Computed values

We ran WC on a sheet of Hf2Sn2Te3SSe4 (remark: doubtful: it includes the strain energy of another functional's geometry) and found that its alloy formation energy referenced to the corresponding HfSnS₂Se₂ and HfSnTe₂Se₂ sheets is 1.603 meV atom⁻¹.
We ran DFT-PBEsol on a 2D form of HfSnTeSSe₂ (remark: doubtful: it includes the strain energy of another functional's geometry) and found that its alloy formation energy referenced to the corresponding HfSnS₂Se₂ and HfSnTe₂Se₂ sheets is 6.907 meV atom⁻¹.